| compound | space group | system | method | calculated maximum bandgap in the neighbourhood of the Fermi energy [eV] | calculated occupied-unoccupied gap [eV] |
|---|---|---|---|---|---|
| Al1 Ga2 In1 O6 | Cm, monoclinic | neutral Al_Ga defect (4-fold site), 30 atoms/cell | HSE06@PBE | 3.332 | 3.332 |
| Ba2 O6 Sn1 Ti1 | Fm-3m, cubic | Hf_Sn defect, 1-in-4 replacement | GGA-PBEsol | 2.741 | 2.741 |